amorphous HfO$_2$ with 6.7 OH·nm⁻² following the surface reaction O-H* + Ru(dmpd)2 → O-Ru(dmpd)* + Hdmpd, H2 adsorbed, in-plane cell area 1.19 nm² / transition-state theory on rev-vdW-DF2//r2SCAN+rVV10 (remark: not checked against measurements; one patch of a glass that a learned potential made; the precursor's own reaction is doubtful) / log10 of the molecular desorption rate constant in s⁻¹ at 150 °C: 12.7